Q: What does HSE06 give for interstitial boron near the interface of SiO2 on Si3N4 (1.1 Å into the amorphous Si3N4 from interface 2, bonded to 1 N + 2 O at charge +3, bonded to 1 N + 1 O + 1 Si at charge -1, Fermi level at the VBM of amorphous Si3N4, against α-rhombohedral B) (remark: one site in one model; includes a wider rearrangement of the stack; not converged with the cell's size; not checked against measurements)?
A: The ΔH_f (q = -1) is 4.14 eV.